Calculated properties

MgAg2SnSe4 in I-42m by SevenNet-l3i5+D3(BJ) (machine-learned potential) => formation energy per atom -0.43 eV atom⁻¹
A15 Mo3Al in Pm-3n by LDA => formation energy per atom -0.26 eV atom⁻¹